Relaxed structures from a DFT study of a neutral Pb atom on Ge's site in clean Ge(001)-2×1

They can include metastable forms and reference structures, such as a clean host or a free molecule. Learned potentials proposed many of the starting structures, and made any amorphous part.

A slab (Ge111H16Pb), relaxed in r2SCAN+rVV10 with the first 32 atoms held:
128
Lattice="11.3144 0 0 0 11.3144 0 0 0 32.5" pbc="T T F"
H 3.415 0.586 6
H 9.072 0.586 6
H 5.071 2.242 6
H 10.728 2.242 6
H 0.586 3.415 6
H 6.244 3.415 6
H 2.242 5.071 6
H 7.899 5.071 6
H 3.415 6.244 6
H 9.072 6.244 6
H 5.071 7.899 6
H 10.728 7.899 6
H 0.586 9.072 6
H 6.244 9.072 6
H 2.242 10.728 6
H 7.899 10.728 6
Ge 4.243 1.414 7
Ge 9.9 1.414 7
Ge 1.414 4.243 7
Ge 7.072 4.243 7
Ge 4.243 7.072 7
Ge 9.9 7.072 7
Ge 1.414 9.9 7
Ge 7.072 9.9 7
Ge 0 0 8.414
Ge 5.657 0 8.414
Ge 2.829 2.829 8.414
Ge 8.486 2.829 8.414
Ge 0 5.657 8.414
Ge 5.657 5.657 8.414
Ge 2.829 8.486 8.414
Ge 8.486 8.486 8.414
Ge 1.415 1.414 9.817
Ge 7.071 1.414 9.825
Ge 4.243 4.243 9.825
Ge 9.9 4.242 9.817
Ge 1.414 7.071 9.825
Ge 7.071 7.073 9.817
Ge 4.242 9.9 9.817
Ge 9.901 9.9 9.825
Ge 2.828 0 11.225
Ge 8.486 0 11.239
Ge 0.001 2.828 11.225
Ge 5.657 2.829 11.241
Ge 2.829 5.657 11.239
Ge 8.486 5.657 11.222
Ge 0 8.485 11.241
Ge 5.657 8.487 11.225
Ge 4.236 1.408 12.645
Ge 9.907 1.419 12.644
Ge 1.409 4.236 12.644
Ge 7.078 4.252 12.644
Ge 4.249 7.078 12.644
Ge 9.893 7.063 12.643
Ge 1.421 9.906 12.645
Ge 7.065 9.896 12.645
Ge 0.007 0.005 14.059
Ge 2.816 2.817 14.058
Ge 8.501 2.844 14.053
Ge 11.308 5.649 14.056
Ge 5.663 5.665 14.057
Ge 2.842 8.497 14.058
Ge 8.471 8.471 14.054
Ge 5.65 11.31 14.059
Ge 7.074 1.428 15.438
Ge 4.239 4.242 15.442
Ge 1.417 7.073 15.442
Ge 9.896 9.889 15.438
Ge 1.411 1.411 15.499
Ge 9.908 4.243 15.5
Ge 7.065 7.07 15.499
Ge 4.248 9.902 15.499
Ge 8.484 0.001 16.826
Ge 5.658 2.837 16.846
Ge 2.827 5.657 16.846
Ge 11.313 8.479 16.845
Ge 2.829 -0.001 16.92
Ge 0.003 2.826 16.93
Ge 8.486 5.657 16.918
Ge 5.656 8.486 16.93
Ge 4.273 1.446 18.291
Ge 9.872 1.368 18.289
Ge 7.047 4.224 18.301
Ge 1.452 4.267 18.307
Ge 4.206 7.045 18.306
Ge 9.926 7.09 18.299
Ge 1.386 9.866 18.291
Ge 7.1 9.945 18.29
Ge 5.678 0.036 19.711
Ge 8.409 2.741 19.697
Ge 2.901 2.88 19.724
Ge 5.632 5.637 19.721
Ge 0.025 5.678 19.72
Ge 2.758 8.432 19.723
Ge 8.565 8.572 19.696
Ge 11.293 11.277 19.71
Ge 1.445 1.41 21
Ge 9.945 4.11 20.959
Ge 7.016 7.218 20.957
Ge 4.2 9.913 21.003
Ge 7.046 1.39 21.26
Ge 4.273 4.264 21.262
Ge 1.388 7.046 21.261
Ge 9.93 9.919 21.26
Ge 2.82 0.005 22.409
Ge 0.042 2.785 22.394
Ge 5.606 8.542 22.399
Pb 8.477 5.663 22.563
Ge 5.638 2.805 22.739
Ge 2.83 5.654 22.698
Ge 0.026 8.502 22.739
Ge 8.489 11.312 22.704
Ge 4.034 1.447 24.023
Ge 9.92 1.545 24.008
Ge 1.379 4.116 23.976
Ge 4.291 7.186 23.973
Ge 7.07 9.759 24.016
Ge 1.634 9.85 24.028
Ge 7.104 4.011 24.341
Ge 9.881 7.284 24.337
Ge 0.743 0.674 24.799
Ge 4.932 10.625 24.799
Ge 10.6 5.051 24.865
Ge 6.385 6.246 24.862
Ge 2.345 2.432 25.621
Ge 3.328 8.868 25.621
Ge 9.045 3.199 25.726
Ge 7.943 8.096 25.726

A slab (Ge111H16Pb), relaxed in r2SCAN+rVV10 with the first 32 atoms held:
128
Lattice="11.3144 0 0 0 11.3144 0 0 0 32.5" pbc="T T F"
H 3.415 0.586 6
H 9.072 0.586 6
H 5.071 2.242 6
H 10.728 2.242 6
H 0.586 3.415 6
H 6.244 3.415 6
H 2.242 5.071 6
H 7.899 5.071 6
H 3.415 6.244 6
H 9.072 6.244 6
H 5.071 7.899 6
H 10.728 7.899 6
H 0.586 9.072 6
H 6.244 9.072 6
H 2.242 10.728 6
H 7.899 10.728 6
Ge 4.243 1.414 7
Ge 9.9 1.414 7
Ge 1.414 4.243 7
Ge 7.072 4.243 7
Ge 4.243 7.072 7
Ge 9.9 7.072 7
Ge 1.414 9.9 7
Ge 7.072 9.9 7
Ge 0 0 8.414
Ge 5.657 0 8.414
Ge 2.829 2.829 8.414
Ge 8.486 2.829 8.414
Ge 0 5.657 8.414
Ge 5.657 5.657 8.414
Ge 2.829 8.486 8.414
Ge 8.486 8.486 8.414
Ge 1.414 1.414 9.817
Ge 7.072 1.415 9.825
Ge 4.243 4.242 9.825
Ge 9.901 4.243 9.817
Ge 1.414 7.072 9.825
Ge 7.07 7.072 9.817
Ge 4.243 9.901 9.817
Ge 9.9 9.9 9.825
Ge 2.829 0 11.225
Ge 8.486 0 11.239
Ge 0.001 2.828 11.225
Ge 5.658 2.829 11.241
Ge 2.829 5.657 11.239
Ge 8.486 5.657 11.222
Ge 0 8.486 11.241
Ge 5.656 8.486 11.225
Ge 4.237 1.407 12.646
Ge 9.907 1.42 12.644
Ge 1.41 4.236 12.644
Ge 7.08 4.25 12.643
Ge 4.247 7.078 12.645
Ge 9.891 7.065 12.644
Ge 1.42 9.907 12.645
Ge 7.065 9.894 12.644
Ge 0.012 0.013 14.058
Ge 2.824 2.822 14.058
Ge 8.494 2.835 14.056
Ge 11.299 5.642 14.053
Ge 5.672 5.672 14.054
Ge 2.833 8.493 14.059
Ge 8.478 8.48 14.057
Ge 5.646 11.301 14.058
Ge 7.07 1.412 15.442
Ge 4.254 4.247 15.438
Ge 1.401 7.069 15.438
Ge 9.9 9.904 15.443
Ge 1.418 1.418 15.499
Ge 9.9 4.235 15.5
Ge 7.073 7.078 15.499
Ge 4.241 9.895 15.499
Ge 8.486 0.002 16.846
Ge 5.663 2.83 16.845
Ge 2.827 5.659 16.826
Ge 11.305 8.485 16.847
Ge 2.829 -0.001 16.92
Ge 0.003 2.826 16.93
Ge 8.487 5.657 16.918
Ge 5.657 8.487 16.931
Ge 4.277 1.442 18.291
Ge 9.876 1.377 18.307
Ge 7.053 4.216 18.299
Ge 1.461 4.271 18.289
Ge 4.198 7.043 18.29
Ge 9.919 7.096 18.302
Ge 1.383 9.87 18.291
Ge 7.099 9.936 18.305
Ge 5.712 0.07 19.723
Ge 8.465 2.804 19.719
Ge 2.867 2.85 19.709
Ge 5.571 5.578 19.696
Ge 0.087 5.733 19.697
Ge 2.793 8.466 19.712
Ge 8.506 8.512 19.722
Ge 11.263 11.242 19.724
Ge 1.417 1.386 20.999
Ge 10.03 4.201 20.959
Ge 6.922 7.129 20.957
Ge 4.228 9.946 21.004
Ge 7.098 1.439 21.26
Ge 4.225 4.212 21.26
Ge 1.439 7.096 21.26
Ge 9.881 9.869 21.263
Ge 2.821 0.012 22.409
Ge 0.041 2.789 22.393
Ge 5.598 8.54 22.4
Pb 8.476 5.67 22.563
Ge 5.642 2.801 22.738
Ge 2.832 5.653 22.704
Ge 0.026 8.504 22.739
Ge 8.491 11.312 22.698
Ge 4.297 1.192 24.03
Ge 10.031 1.446 23.977
Ge 1.286 4.219 24.006
Ge 4.386 7.069 24.017
Ge 6.961 9.85 23.973
Ge 1.385 10.107 24.023
Ge 6.864 4.258 24.336
Ge 10.136 7.036 24.342
Ge 2.159 2.082 24.799
Ge 3.522 9.207 24.799
Ge 9.097 3.54 24.865
Ge 7.901 7.754 24.86
Ge 0.401 0.481 25.622
Ge 5.278 10.811 25.621
Ge 10.948 5.095 25.727
Ge 6.051 6.196 25.725

A slab (Ge111H16Pb), relaxed in r2SCAN+rVV10 with the first 32 atoms held:
128
Lattice="11.3144 0 0 0 11.3144 0 0 0 32.5" pbc="T T F"
H 3.415 0.586 6
H 9.072 0.586 6
H 5.071 2.242 6
H 10.728 2.242 6
H 0.586 3.415 6
H 6.244 3.415 6
H 2.242 5.071 6
H 7.899 5.071 6
H 3.415 6.244 6
H 9.072 6.244 6
H 5.071 7.899 6
H 10.728 7.899 6
H 0.586 9.072 6
H 6.244 9.072 6
H 2.242 10.728 6
H 7.899 10.728 6
Ge 4.243 1.414 7
Ge 9.9 1.414 7
Ge 1.414 4.243 7
Ge 7.072 4.243 7
Ge 4.243 7.072 7
Ge 9.9 7.072 7
Ge 1.414 9.9 7
Ge 7.072 9.9 7
Ge 0 0 8.414
Ge 5.657 0 8.414
Ge 2.829 2.829 8.414
Ge 8.486 2.829 8.414
Ge 0 5.657 8.414
Ge 5.657 5.657 8.414
Ge 2.829 8.486 8.414
Ge 8.486 8.486 8.414
Ge 1.414 1.414 9.819
Ge 7.071 1.414 9.825
Ge 4.243 4.243 9.819
Ge 9.9 4.243 9.82
Ge 1.414 7.071 9.825
Ge 7.072 7.072 9.819
Ge 4.243 9.9 9.82
Ge 9.9 9.9 9.823
Ge 2.827 0 11.228
Ge 8.487 -0.001 11.237
Ge 0 2.828 11.228
Ge 5.654 2.832 11.234
Ge 2.832 5.654 11.234
Ge 8.486 5.658 11.228
Ge -0.001 8.487 11.237
Ge 5.658 8.486 11.228
Ge 4.237 1.415 12.642
Ge 9.905 1.417 12.646
Ge 1.415 4.237 12.642
Ge 7.071 4.249 12.642
Ge 4.249 7.071 12.642
Ge 9.896 7.068 12.646
Ge 1.417 9.904 12.646
Ge 7.069 9.896 12.646
Ge 5.655 0.005 14.05
Ge 8.488 2.838 14.049
Ge 0.005 5.655 14.05
Ge 2.838 8.488 14.049
Ge 0.003 0.003 14.064
Ge 2.817 2.816 14.063
Ge 5.663 5.663 14.064
Ge 8.477 8.476 14.062
Ge 1.409 1.408 15.502
Ge 7.075 1.42 15.453
Ge 4.238 4.239 15.454
Ge 9.906 4.246 15.466
Ge 1.419 7.076 15.453
Ge 7.071 7.07 15.501
Ge 4.247 9.905 15.466
Ge 9.895 9.896 15.46
Ge 8.482 0.002 16.864
Ge 5.657 2.829 16.86
Ge 11.29 2.829 16.904
Ge 2.827 5.656 16.86
Ge 8.513 5.655 16.901
Ge 0.002 8.484 16.864
Ge 5.657 8.512 16.901
Ge 2.83 11.289 16.904
Ge 4.266 1.405 18.281
Ge 9.872 1.39 18.314
Ge 7.085 4.218 18.278
Ge 1.406 4.264 18.282
Ge 4.219 7.082 18.276
Ge 9.928 7.094 18.315
Ge 1.393 9.871 18.316
Ge 7.095 9.926 18.316
Ge 2.801 2.799 19.632
Ge 5.734 5.734 19.618
Ge 5.673 0.018 19.738
Ge 8.428 2.77 19.739
Ge 0.018 5.673 19.738
Ge 2.773 8.424 19.739
Ge 8.558 8.556 19.736
Ge 11.283 11.282 19.733
Ge 1.41 1.419 21.037
Ge 9.871 4.221 21.046
Ge 7.114 7.123 21.041
Ge 4.213 9.88 21.045
Ge 7.073 1.363 21.271
Pb 4.279 4.276 21.291
Ge 1.367 7.069 21.271
Ge 9.926 9.922 21.262
Ge 2.83 0.012 22.44
Ge 0.005 2.842 22.441
Ge 8.473 5.651 22.442
Ge 5.644 8.486 22.442
Ge 11.303 8.498 22.722
Ge 8.503 11.298 22.723
Ge 5.763 2.715 22.851
Ge 2.72 5.759 22.852
Ge 9.886 1.571 24.047
Ge 9.746 7.08 24.043
Ge 7.1 9.732 24.048
Ge 4.101 1.394 24.088
Ge 1.414 4.088 24.094
Ge 7.269 4.202 24.102
Ge 4.218 7.259 24.098
Ge 1.58 9.87 24.051
Ge 0.711 0.696 24.833
Ge 10.593 4.941 24.879
Ge 6.36 6.344 24.85
Ge 4.959 10.574 24.879
Ge 8.052 8.034 25.648
Ge 2.398 2.379 25.677
Ge 8.945 3.244 25.7
Ge 3.258 8.93 25.701

A slab (Ge111H16Pb), relaxed in r2SCAN+rVV10 with the first 32 atoms held:
128
Lattice="11.3144 0 0 0 11.3144 0 0 0 32.5" pbc="T T F"
H 3.415 0.586 6
H 9.072 0.586 6
H 5.071 2.242 6
H 10.728 2.242 6
H 0.586 3.415 6
H 6.244 3.415 6
H 2.242 5.071 6
H 7.899 5.071 6
H 3.415 6.244 6
H 9.072 6.244 6
H 5.071 7.899 6
H 10.728 7.899 6
H 0.586 9.072 6
H 6.244 9.072 6
H 2.242 10.728 6
H 7.899 10.728 6
Ge 4.243 1.414 7
Ge 9.9 1.414 7
Ge 1.414 4.243 7
Ge 7.072 4.243 7
Ge 4.243 7.072 7
Ge 9.9 7.072 7
Ge 1.414 9.9 7
Ge 7.072 9.9 7
Ge 0 0 8.414
Ge 5.657 0 8.414
Ge 2.829 2.829 8.414
Ge 8.486 2.829 8.414
Ge 0 5.657 8.414
Ge 5.657 5.657 8.414
Ge 2.829 8.486 8.414
Ge 8.486 8.486 8.414
Ge 1.414 1.414 9.819
Ge 7.072 1.414 9.825
Ge 4.243 4.243 9.819
Ge 9.9 4.243 9.82
Ge 1.415 7.071 9.825
Ge 7.072 7.072 9.819
Ge 4.243 9.9 9.82
Ge 9.9 9.9 9.823
Ge 2.828 0 11.228
Ge 0 2.827 11.228
Ge 5.654 2.832 11.234
Ge 2.832 5.654 11.234
Ge 8.486 5.659 11.228
Ge -0.001 8.487 11.237
Ge 5.658 8.486 11.228
Ge 8.487 11.313 11.237
Ge 4.237 1.415 12.643
Ge 9.904 1.417 12.646
Ge 1.415 4.236 12.642
Ge 7.071 4.249 12.642
Ge 4.249 7.07 12.642
Ge 9.896 7.069 12.647
Ge 1.418 9.904 12.646
Ge 7.069 9.895 12.646
Ge 8.48 2.831 14.05
Ge 11.313 5.648 14.05
Ge 2.831 8.481 14.05
Ge 5.649 11.312 14.05
Ge 0.01 0.009 14.062
Ge 2.823 2.823 14.064
Ge 5.67 5.669 14.063
Ge 8.483 8.483 14.064
Ge 1.416 1.414 15.501
Ge 7.066 1.411 15.453
Ge 4.246 4.249 15.454
Ge 9.896 4.239 15.466
Ge 1.41 7.068 15.454
Ge 7.079 7.076 15.502
Ge 4.241 9.894 15.466
Ge 9.904 9.906 15.46
Ge 8.484 0.006 16.865
Ge 5.654 2.829 16.86
Ge 11.29 2.828 16.901
Ge 2.83 5.66 16.86
Ge 8.512 5.654 16.903
Ge 0 8.484 16.864
Ge 5.658 8.51 16.904
Ge 2.831 11.286 16.901
Ge 4.268 1.4 18.278
Ge 9.876 1.391 18.318
Ge 7.082 4.217 18.279
Ge 1.405 4.266 18.276
Ge 4.224 7.079 18.284
Ge 9.929 7.092 18.316
Ge 1.392 9.87 18.314
Ge 7.098 9.927 18.314
Ge 2.751 2.751 19.619
Ge 5.689 5.682 19.632
Ge 5.716 0.057 19.739
Ge 8.467 2.813 19.739
Ge 0.062 5.711 19.739
Ge 2.813 8.468 19.738
Ge 8.518 8.517 19.734
Ge 11.246 11.239 19.737
Ge 1.355 1.378 21.043
Ge 9.913 4.281 21.046
Ge 7.059 7.082 21.038
Ge 4.256 9.937 21.045
Ge 7.125 1.41 21.27
Pb 4.213 4.204 21.291
Ge 1.419 7.116 21.27
Ge 9.881 9.871 21.262
Ge 2.829 0.023 22.445
Ge 11.303 2.848 22.442
Ge 8.468 5.666 22.443
Ge 5.632 8.488 22.439
Ge 11.307 8.494 22.723
Ge 8.505 11.292 22.721
Ge 5.774 2.719 22.851
Ge 2.729 5.761 22.851
Ge 10.074 1.375 24.049
Ge 6.927 9.896 24.04
Ge 1.417 10.046 24.041
Ge 4.303 1.203 24.109
Ge 1.239 4.25 24.091
Ge 7.103 4.376 24.087
Ge 9.949 6.893 24.058
Ge 4.404 7.06 24.095
Ge 2.159 2.109 24.848
Ge 7.807 7.757 24.83
Ge 9.237 3.515 24.88
Ge 3.556 9.195 24.879
Ge 0.462 0.425 25.647
Ge 10.888 5.21 25.703
Ge 6.117 6.078 25.676
Ge 5.26 10.837 25.701

A slab (Ge111H16Pb), relaxed in r2SCAN+rVV10 with the first 32 atoms held:
128
Lattice="11.3144 0 0 0 11.3144 0 0 0 32.5" pbc="T T F"
H 3.415 0.586 6
H 9.072 0.586 6
H 5.071 2.242 6
H 10.728 2.242 6
H 0.586 3.415 6
H 6.244 3.415 6
H 2.242 5.071 6
H 7.899 5.071 6
H 3.415 6.244 6
H 9.072 6.244 6
H 5.071 7.899 6
H 10.728 7.899 6
H 0.586 9.072 6
H 6.244 9.072 6
H 2.242 10.728 6
H 7.899 10.728 6
Ge 4.243 1.414 7
Ge 9.9 1.414 7
Ge 1.414 4.243 7
Ge 7.072 4.243 7
Ge 4.243 7.072 7
Ge 9.9 7.072 7
Ge 1.414 9.9 7
Ge 7.072 9.9 7
Ge 0 0 8.414
Ge 5.657 0 8.414
Ge 2.829 2.829 8.414
Ge 8.486 2.829 8.414
Ge 0 5.657 8.414
Ge 5.657 5.657 8.414
Ge 2.829 8.486 8.414
Ge 8.486 8.486 8.414
Ge 1.414 1.415 9.816
Ge 7.072 1.414 9.826
Ge 4.243 4.242 9.826
Ge 9.899 4.244 9.818
Ge 1.415 7.071 9.826
Ge 7.071 7.073 9.814
Ge 4.242 9.9 9.818
Ge 9.901 9.9 9.826
Ge 2.826 0 11.225
Ge 8.487 0 11.24
Ge 0 2.829 11.225
Ge 5.657 2.827 11.241
Ge 2.829 5.656 11.24
Ge 8.482 5.661 11.222
Ge 0.001 8.486 11.241
Ge 5.66 8.485 11.223
Ge 4.235 1.406 12.645
Ge 9.908 1.421 12.645
Ge 1.408 4.235 12.647
Ge 7.075 4.254 12.643
Ge 4.254 7.075 12.641
Ge 9.891 7.066 12.642
Ge 1.421 9.906 12.647
Ge 7.068 9.893 12.645
Ge 0.005 0.006 14.062
Ge 2.817 2.814 14.061
Ge 8.5 2.85 14.051
Ge 5.659 5.659 14.064
Ge 11.302 5.651 14.053
Ge 2.851 8.497 14.051
Ge 8.476 8.474 14.061
Ge 5.65 11.305 14.056
Ge 7.068 1.433 15.426
Ge 1.418 7.079 15.423
Ge 1.416 1.405 15.502
Ge 4.23 4.239 15.456
Ge 9.906 4.244 15.502
Ge 7.072 7.063 15.498
Ge 4.255 9.895 15.502
Ge 9.891 9.903 15.451
Ge 8.469 0.025 16.833
Ge 2.798 5.656 16.843
Ge 0.017 8.492 16.833
Ge 0.004 2.824 16.927
Ge 5.654 2.825 16.852
Ge 8.486 5.654 16.93
Ge 5.665 8.473 16.932
Ge 2.838 11.305 16.925
Ge 4.275 1.429 18.309
Ge 9.872 1.384 18.298
Ge 7.049 4.202 18.308
Ge 1.436 4.259 18.32
Ge 4.199 7.028 18.287
Ge 9.961 7.092 18.276
Ge 1.4 9.866 18.306
Ge 7.1 9.947 18.289
Ge 8.674 8.655 19.636
Ge 5.672 0.01 19.743
Ge 8.43 2.756 19.733
Ge 2.885 2.863 19.732
Ge 5.556 5.564 19.689
Ge 0.009 5.674 19.737
Ge 2.771 8.404 19.727
Ge 11.313 11.31 19.71
Ge 1.377 1.484 21.02
Ge 9.839 4.241 21.041
Ge 4.12 9.943 21.033
Pb 7.057 7.224 21.124
Ge 7.068 1.363 21.259
Ge 4.265 4.208 21.264
Ge 1.41 7.015 21.257
Ge 9.994 9.936 21.252
Ge 2.73 0.062 22.428
Ge 11.283 2.874 22.426
Ge 8.52 5.562 22.618
Ge 5.688 2.785 22.724
Ge 2.851 5.617 22.711
Ge 0.035 8.451 22.714
Ge 5.429 8.715 22.661
Ge 8.534 11.295 22.704
Ge 4.146 1.32 23.977
Ge 9.96 1.519 24.014
Ge 1.507 4.015 24.033
Ge 9.866 7.019 24.111
Ge 4.243 7.118 24.108
Ge 1.636 9.777 24.059
Ge 7.279 4.042 24.176
Ge 7.244 9.74 24.16
Ge 0.792 0.614 24.774
Ge 6.429 6.239 24.789
Ge 10.719 4.884 24.902
Ge 5.082 10.532 24.851
Ge 2.475 2.291 25.617
Ge 9.044 3.128 25.746
Ge 8.098 7.92 25.654
Ge 3.321 8.859 25.723

A slab (Ge111H16Pb), relaxed in r2SCAN+rVV10 with the first 32 atoms held:
128
Lattice="11.3144 0 0 0 11.3144 0 0 0 32.5" pbc="T T F"
H 3.415 0.586 6
H 9.072 0.586 6
H 5.071 2.242 6
H 10.728 2.242 6
H 0.586 3.415 6
H 6.244 3.415 6
H 2.242 5.071 6
H 7.899 5.071 6
H 3.415 6.244 6
H 9.072 6.244 6
H 5.071 7.899 6
H 10.728 7.899 6
H 0.586 9.072 6
H 6.244 9.072 6
H 2.242 10.728 6
H 7.899 10.728 6
Ge 4.243 1.414 7
Ge 9.9 1.414 7
Ge 1.414 4.243 7
Ge 7.072 4.243 7
Ge 4.243 7.072 7
Ge 9.9 7.072 7
Ge 1.414 9.9 7
Ge 7.072 9.9 7
Ge 0 0 8.414
Ge 5.657 0 8.414
Ge 2.829 2.829 8.414
Ge 8.486 2.829 8.414
Ge 0 5.657 8.414
Ge 5.657 5.657 8.414
Ge 2.829 8.486 8.414
Ge 8.486 8.486 8.414
Ge 1.414 1.415 9.816
Ge 7.072 1.414 9.826
Ge 4.243 4.242 9.826
Ge 9.899 4.244 9.818
Ge 1.415 7.071 9.826
Ge 7.07 7.072 9.814
Ge 4.243 9.901 9.818
Ge 9.901 9.9 9.826
Ge 2.828 0.003 11.225
Ge 8.487 0 11.241
Ge 0 2.828 11.225
Ge 5.657 2.828 11.241
Ge 2.829 5.656 11.241
Ge 8.482 5.661 11.222
Ge 0.001 8.486 11.241
Ge 5.658 8.483 11.223
Ge 4.237 1.408 12.647
Ge 9.908 1.421 12.647
Ge 1.407 4.236 12.645
Ge 7.077 4.253 12.642
Ge 4.25 7.076 12.645
Ge 9.889 7.068 12.643
Ge 1.422 9.908 12.645
Ge 7.068 9.889 12.641
Ge 0.014 0.012 14.061
Ge 2.822 2.824 14.061
Ge 8.492 2.842 14.053
Ge 11.293 5.644 14.051
Ge 5.669 5.668 14.061
Ge 2.837 8.493 14.056
Ge 8.483 8.485 14.065
Ge 5.646 11.293 14.051
Ge 7.065 1.411 15.423
Ge 1.395 7.076 15.427
Ge 1.423 1.414 15.502
Ge 9.898 4.238 15.502
Ge 4.24 4.252 15.451
Ge 7.08 7.072 15.499
Ge 4.248 9.888 15.502
Ge 9.904 9.913 15.456
Ge 8.487 0.03 16.844
Ge 5.652 2.812 16.832
Ge 2.804 5.675 16.832
Ge 0.005 2.825 16.926
Ge 8.488 5.658 16.93
Ge 0.003 8.489 16.853
Ge 5.67 8.479 16.932
Ge 2.837 11.306 16.925
Ge 4.278 1.429 18.304
Ge 9.884 1.393 18.319
Ge 7.05 4.184 18.277
Ge 1.444 4.273 18.296
Ge 4.196 7.044 18.29
Ge 9.939 7.095 18.309
Ge 1.399 9.869 18.309
Ge 7.115 9.944 18.288
Ge 5.49 5.473 19.638
Ge 5.739 0.059 19.727
Ge 2.835 2.833 19.707
Ge 8.468 2.82 19.735
Ge 0.072 5.714 19.732
Ge 2.819 8.472 19.742
Ge 8.578 8.588 19.692
Ge 11.281 11.26 19.731
Ge 1.346 1.456 21.017
Ge 9.9 4.305 21.039
Ge 4.198 10.026 21.032
Pb 6.918 7.089 21.132
Ge 7.128 1.42 21.256
Ge 4.208 4.151 21.251
Ge 1.465 7.076 21.258
Ge 9.936 9.88 21.263
Ge 2.766 0.104 22.425
Ge 11.27 2.863 22.42
Ge 8.58 5.622 22.617
Ge 5.692 2.796 22.713
Ge 2.848 5.611 22.703
Ge 0.044 8.455 22.723
Ge 5.423 8.72 22.665
Ge 8.526 11.293 22.71
Ge 10.128 1.327 24.028
Ge 1.307 4.185 24.01
Ge 1.512 9.997 23.975
Ge 4.367 1.194 24.057
Ge 7.121 4.279 24.113
Ge 7.024 9.904 24.109
Ge 4.402 6.9 24.161
Ge 10.098 6.866 24.172
Ge 2.214 2.039 24.769
Ge 7.903 7.719 24.791
Ge 3.617 9.066 24.845
Ge 9.258 3.428 24.9
Ge 0.538 0.357 25.611
Ge 11.014 5.102 25.743
Ge 6.223 6.049 25.654
Ge 5.284 10.826 25.724

A slab (Ge111H16Pb), relaxed in r2SCAN+rVV10 with the first 32 atoms held:
128
Lattice="11.3144 0 0 0 11.3144 0 0 0 32.5" pbc="T T F"
H 3.415 0.586 6
H 9.072 0.586 6
H 5.071 2.242 6
H 10.728 2.242 6
H 0.586 3.415 6
H 6.244 3.415 6
H 2.242 5.071 6
H 7.899 5.071 6
H 3.415 6.244 6
H 9.072 6.244 6
H 5.071 7.899 6
H 10.728 7.899 6
H 0.586 9.072 6
H 6.244 9.072 6
H 2.242 10.728 6
H 7.899 10.728 6
Ge 4.243 1.414 7
Ge 9.9 1.414 7
Ge 1.414 4.243 7
Ge 7.072 4.243 7
Ge 4.243 7.072 7
Ge 9.9 7.072 7
Ge 1.414 9.9 7
Ge 7.072 9.9 7
Ge 0 0 8.414
Ge 5.657 0 8.414
Ge 2.829 2.829 8.414
Ge 8.486 2.829 8.414
Ge 0 5.657 8.414
Ge 5.657 5.657 8.414
Ge 2.829 8.486 8.414
Ge 8.486 8.486 8.414
Ge 1.413 1.414 9.819
Ge 7.07 1.418 9.823
Ge 4.247 4.242 9.823
Ge 9.895 4.244 9.816
Ge 1.415 7.073 9.826
Ge 7.073 7.068 9.817
Ge 4.241 9.899 9.819
Ge 9.901 9.901 9.826
Ge 2.827 -0.001 11.23
Ge 8.488 0.008 11.234
Ge 5.656 2.827 11.244
Ge 11.305 2.828 11.22
Ge 2.837 5.659 11.234
Ge 8.487 5.659 11.232
Ge 0.001 8.487 11.243
Ge 5.656 8.478 11.221
Ge 1.408 4.239 12.62
Ge 7.067 9.895 12.621
Ge 4.235 1.407 12.652
Ge 9.904 1.422 12.653
Ge 7.076 4.248 12.65
Ge 4.251 7.075 12.653
Ge 9.898 7.068 12.652
Ge 1.419 9.905 12.656
Ge 2.792 2.818 14.043
Ge 0.019 5.652 14.047
Ge 8.475 8.498 14.045
Ge 5.653 11.286 14.045
Ge 0.003 0.007 14.071
Ge 8.495 2.843 14.069
Ge 5.664 5.66 14.07
Ge 2.842 8.496 14.07
Ge 7.072 1.39 15.431
Ge 4.203 4.239 15.43
Ge 1.41 1.41 15.511
Ge 9.937 4.249 15.48
Ge 1.421 7.077 15.465
Ge 7.074 7.098 15.48
Ge 4.249 9.9 15.51
Ge 9.893 9.9 15.463
Ge 5.556 2.735 16.77
Ge 8.588 5.757 16.844
Ge 8.479 0 16.874
Ge 0.001 2.827 16.941
Ge 2.825 5.656 16.876
Ge 0.018 8.508 16.874
Ge 5.659 8.483 16.942
Ge 2.818 11.3 16.941
Ge 4.245 1.412 18.324
Ge 9.904 1.355 18.325
Pb 7.049 4.22 18.35
Ge 1.439 4.264 18.327
Ge 4.192 7.071 18.33
Ge 9.959 7.126 18.325
Ge 1.397 9.877 18.334
Ge 7.095 9.922 18.326
Ge 5.678 0.016 19.748
Ge 2.889 2.888 19.744
Ge 0.018 5.671 19.746
Ge 8.544 8.546 19.745
Ge 2.759 8.435 19.754
Ge 11.309 11.283 19.752
Ge 8.534 2.648 19.863
Ge 5.53 5.752 19.874
Ge 1.423 1.46 21.056
Ge 9.893 4.224 21.09
Ge 7.079 7.159 21.102
Ge 4.205 9.891 21.059
Ge 7.057 1.337 21.319
Ge 4.231 4.259 21.316
Ge 1.393 7.033 21.28
Ge 9.928 9.913 21.278
Ge 2.805 0.017 22.442
Ge 8.458 5.663 22.449
Ge 0.024 2.86 22.493
Ge 5.645 8.549 22.506
Ge 5.663 2.813 22.731
Ge 0.003 8.469 22.73
Ge 2.809 5.643 22.771
Ge 8.501 11.277 22.773
Ge 4.116 1.389 24.039
Ge 9.769 7.045 24.048
Ge 1.584 9.85 24.05
Ge 9.904 1.551 24.06
Ge 1.486 4.06 24.134
Ge 7.235 4.189 24.058
Ge 4.23 7.212 24.064
Ge 7.157 9.719 24.145
Ge 6.366 6.322 24.846
Ge 0.726 0.67 24.851
Ge 10.64 4.909 24.862
Ge 5.004 10.576 24.862
Ge 2.445 2.324 25.697
Ge 8.932 3.238 25.667
Ge 8.082 7.965 25.692
Ge 3.279 8.908 25.674
